VLaN₃ [P1, #1]
functional: r²SCAN
elastic constant (C45): -4.7 GPa
elastic constant (C46): 1.2 GPa
elastic constant (C56): -1.5 GPa